We ran HSE06 with independent particles on MgHgSi$_2$P$_4$ in I$\bar{4}$, tetragonal (wavelength: 1550) and found that its absorption coefficient at 1550 nm on HSE06's bands is 0 per μm and its electronic permittivity by independent particles on HSE06's bands is 8.67. We ran HSE06 with independent particles on CdSiAsP in I212121 (wavelength: 1550) and found that its absorption coefficient at 1550 nm on HSE06's bands is 0 per μm and its electronic permittivity by independent particles on HSE06's bands is 9.13.